DFT-r2SCAN gives interstitial O next to interstitial O in diamond cubic Si [Fd-3m] (charge 0, Cs symmetry, atom: one of the defect's two O, with 2 Si as neighbours) an on-site force constant (stiffest axis, with all other atoms held) of 54.7 eV/Å², an on-site force constant (middle axis, with all other atoms held) of 8.45 eV/Å² and an on-site force constant (softest axis, with all other atoms held) of 2.18 eV/Å².

DFT-r2SCAN predicts that interstitial C next to interstitial H in 4H-SiC [P63mc] (4H polytype, charge +1, Cs symmetry, atom: the defect's H, with 1 C as neighbours) has an on-site force constant (stiffest axis, with all other atoms held) of 30.2 eV/Å², an on-site force constant (middle axis, with all other atoms held) of 7.46 eV/Å², an on-site force constant (softest axis, with all other atoms held) of 4.98 eV/Å² and a harmonic zero-point energy with H less that with D of 96 meV.

DFT-r2SCAN gives the complex formed by a F-for-O substitution and a N-for-O substitution in ferroelectric orthorhombic HfO2 (charge +2, at a 3-fold site of O, C1 symmetry, atom: the defect's F, with 3 Hf and 2 O as neighbours) an on-site force constant (stiffest axis, with all other atoms held) of 13.1 eV/Å², an on-site force constant (middle axis, with all other atoms held) of 6.89 eV/Å² and an on-site force constant (softest axis, with all other atoms held) of 4.17 eV/Å².

DFT-r2SCAN gives the complex formed by a C-for-O substitution and an interstitial Cu atom in α-quartz SiO2 (charge 0, C1 symmetry, atom: the defect's C, with 2 Si and 1 Cu as neighbours) an on-site force constant (stiffest axis, with all other atoms held) of 50.2 eV/Å², an on-site force constant (middle axis, with all other atoms held) of 23.2 eV/Å² and an on-site force constant (softest axis, with all other atoms held) of 7.63 eV/Å².

DFT-r2SCAN predicts that the complex formed by an O-for-N substitution and an interstitial O atom in β-Si3N4 (charge 0, Cs symmetry, atom: the defect's O with the longer distance to its nearest Si, with 2 Si as neighbours) has an on-site force constant (stiffest axis, with all other atoms held) of 44.1 eV/Å², an on-site force constant (middle axis, with all other atoms held) of 16.0 eV/Å² and an on-site force constant (softest axis, with all other atoms held) of 7.71 eV/Å².

DFT-r2SCAN predicts that the complex formed by a C-for-Al substitution and a Ca-for-Al substitution in alpha-Al2O3 (charge 0, C1 symmetry, atom: the defect's C, with 3 O as neighbours) has an on-site force constant (stiffest axis, with all other atoms held) of 82.9 eV/Å², an on-site force constant (middle axis, with all other atoms held) of 61.5 eV/Å² and an on-site force constant (softest axis, with all other atoms held) of 21.9 eV/Å².

DFT-r2SCAN gives the complex formed by a Li-for-Ga substitution and a Si-for-Ga substitution in GaN (charge -1, Cs symmetry, atom: the defect's Si, with 4 N as neighbours) (remark: further local modes may be missing) an on-site force constant (stiffest axis, with all other atoms held) of 35.0 eV/Å², an on-site force constant (middle axis, with all other atoms held) of 28.1 eV/Å² and an on-site force constant (softest axis, with all other atoms held) of 27.2 eV/Å².